DFT results

We ran ensemble Monte Carlo (on r2SCAN's valleys corrected by HSE06) on MgZnSe2 (P-4m2) and found that its electron velocity roll-off from the peak field E_p to 2E_p is 29 %, its electron peak velocity v_peak is 1.81 10⁷ cm/s, its field required for 90% of maximum electron velocity is 43 kV/cm, its μ_e along the field (Monte Carlo) is 510 cm²/Vs, its field strength at which the electron drift velocity v_d peaks is 56 kV/cm and its average electron energy at 100 kV/cm is 0.795 eV.

When AgAl3As2Te2 (P-4m2) is calculated with ensemble Monte Carlo (on r2SCAN's valleys corrected by HSE06), the electron velocity roll-off from the peak field E_p to 2E_p is 15 %, the electron peak velocity v_peak is 1.25 10⁷ cm/s, the field required for 90% of maximum electron velocity is 45 kV/cm, the μ_e along the field (Monte Carlo) is 390 cm²/Vs, the average electron energy at 100 kV/cm is 0.261 eV and the mean electron velocity over the first 50 nm of travel (E = 100 kV/cm) is 1.61 10⁷ cm/s.

We ran ensemble Monte Carlo (on r2SCAN's valleys corrected by HSE06) on MgP2Sn (I-42d) and found that its electron velocity roll-off from the peak field E_p to 2E_p is 29 %, its electron peak velocity v_peak is 1.405 10⁷ cm/s, its field required for 90% of maximum electron velocity is 15 kV/cm, its μ_e along the field (Monte Carlo) is 1400 cm²/Vs, its field strength at which the electron drift velocity v_d peaks is 22 kV/cm and its average electron energy at 100 kV/cm is 0.323 eV.

When AgAl2CuS4 (I-42m) is calculated with ensemble Monte Carlo (on r2SCAN's valleys corrected by HSE06), the electron velocity roll-off from the peak field E_p to 2E_p is 33 %, the electron peak velocity v_peak is 1.84 10⁷ cm/s, the field required for 90% of maximum electron velocity is 57 kV/cm, the μ_e along the field (Monte Carlo) is 580 cm²/Vs, the field strength at which the electron drift velocity v_d peaks is 78 kV/cm and the average electron energy at 100 kV/cm is 0.398 eV.

We ran ensemble Monte Carlo (on r2SCAN's valleys corrected by HSE06) on tetragonal silver thiogallate and found that its electron velocity roll-off from the peak field E_p to 2E_p is 36 %, its electron peak velocity v_peak is 1.94 10⁷ cm/s, its field required for 90% of maximum electron velocity is 39 kV/cm, its μ_e along the field (Monte Carlo) is 700 cm²/Vs, its field strength at which the electron drift velocity v_d peaks is 52 kV/cm and its average electron energy at 100 kV/cm is 0.846 eV.

We ran ensemble Monte Carlo (on r2SCAN's valleys corrected by HSE06) on BaP2SrZn (Cmc21) and found that its electron velocity roll-off from the peak field E_p to 2E_p is 26 %, its electron peak velocity v_peak is 1.47 10⁷ cm/s, its field required for 90% of maximum electron velocity is 55 kV/cm, its μ_e along the field (Monte Carlo) is 320 cm²/Vs, its field strength at which the electron drift velocity v_d peaks is 76 kV/cm and its average electron energy at 100 kV/cm is 0.323 eV.

We ran ensemble Monte Carlo (on r2SCAN's valleys corrected by HSE06) on BeMgP4Sn2 (I-4) and found that its electron velocity roll-off from the peak field E_p to 2E_p is 4 %, its electron peak velocity v_peak is 0.835 10⁷ cm/s, its field required for 90% of maximum electron velocity is 27 kV/cm, its μ_e along the field (Monte Carlo) is 570 cm²/Vs, its average electron energy at 100 kV/cm is 0.148 eV and its mean electron velocity over the first 50 nm of travel (E = 100 kV/cm) is 0.90 10⁷ cm/s.

When In2Mg2S5 (P-3m1) is calculated with ensemble Monte Carlo (on r2SCAN's valleys corrected by HSE06), the electron velocity roll-off from the peak field E_p to 2E_p is 29 %, the electron peak velocity v_peak is 1.69 10⁷ cm/s, the field required for 90% of maximum electron velocity is 100 kV/cm, the μ_e along the field (Monte Carlo) is 220 cm²/Vs, the field strength at which the electron drift velocity v_d peaks is 140 kV/cm and the average electron energy at 100 kV/cm is 0.151 eV.

We ran ensemble Monte Carlo (on r2SCAN's valleys corrected by HSE06) on Ag2CdGeS4 (Pmn21) and found that its electron velocity roll-off from the peak field E_p to 2E_p is 28 %, its electron peak velocity v_peak is 1.73 10⁷ cm/s, its field required for 90% of maximum electron velocity is 37 kV/cm, its μ_e along the field (Monte Carlo) is 540 cm²/Vs, its field strength at which the electron drift velocity v_d peaks is 49 kV/cm and its average electron energy at 100 kV/cm is 0.698 eV.

We ran ensemble Monte Carlo (on r2SCAN's valleys corrected by HSE06) on Cd2MgSSe2 (Cmc21) and found that its electron velocity roll-off from the peak field E_p to 2E_p is 31 %, its electron peak velocity v_peak is 1.74 10⁷ cm/s, its field required for 90% of maximum electron velocity is 46 kV/cm, its μ_e along the field (Monte Carlo) is 420 cm²/Vs, its field strength at which the electron drift velocity v_d peaks is 58 kV/cm and its average electron energy at 100 kV/cm is 0.961 eV.

We ran ensemble Monte Carlo (on r2SCAN's valleys corrected by HSE06) on GaAlS3 (Cc) and found that its electron velocity roll-off from the peak field E_p to 2E_p is 16 %, its electron peak velocity v_peak is 0.70 10⁷ cm/s, its field required for 90% of maximum electron velocity is 60 kV/cm, its μ_e along the field (Monte Carlo) is 160 cm²/Vs, its average electron energy at 100 kV/cm is 0.110 eV and its mean electron velocity over the first 50 nm of travel (E = 100 kV/cm) is 0.712 10⁷ cm/s.